Calculated properties

Compound, Symmetry, System, Functional, Theoretical lowest direct bandgap [eV], expt.
Cd5S2SeTe2, I-4m2, +2.4% uniaxial strain along [001], PBE+D3(BJ), 0.311, -
In2ClBr, Amm2, -, HSE06@PBE, 1.639, -
ZnCl2, R-3m, -, HSE06@PBE, 5.785, -
chalcopyrite AgAlSe2, I-42d, -, HSE06@PBE, 2.260, band gap 2.55 eV (chalcopyrite)